Calculated properties

Na5HF4 (C2/m), +1% biaxial strain in the (010) plane; PBEsol; volume 12.8 Å³ per atom
K3SeO4F (P-43m); r2SCAN (remark: doubtful: two programs disagree under PBEsol); hole mass (harmonic mean over directions) 5.339 m_e
cubic Mn7SrO12, (001) plane strained biaxially by -3%, remaining dimensions unchanged; PBEsol (remark: doubtful: two programs disagree under PBEsol); density of states within about 0.4 eV of the Fermi level 0.534 states/eV per atom; spin polarisation near the Fermi level -30.87 %
C6H12Se2 (P-1); r2SCAN; mean electron effective mass 2.82 electron masses